DFT results

formula & space group & theory & remark & result \\
\hline
RhPtCu$_6$ & P4/mmm & r²SCAN & - & L* value 83; redness (a*) 1; colour coordinate b* 4; C* 5 \\
SrMnPoO$_6$ & P312 & r²SCAN & - & magnitude of C$_Q$(O) 6.04 MHz; position of the highest-frequency peak in the oxygen NQR spectrum 1.62 MHz \\
AgZnSb & Aem2 & r²SCAN & metallic, and in good metals electrons carry most of the heat & K/μ 2.83; longitudinal sound velocity 3.50 km/s; shear sound velocity 1.71 km/s; mean sound velocity v$_m$ 1.93 km/s; Debye temperature (Θ$_D$) 201 K; theoretical minimum κ$_L$ 0.47 W/(m K) \\
BaTiSe$_3$ & Cc & r2SCAN+rVV10 & - & energy above the convex hull 0.0 meV atom⁻¹; cohesive energy (E$_{coh}$) 4.83 eV atom⁻¹; mass per unit volume 5.37 g/cm3 \\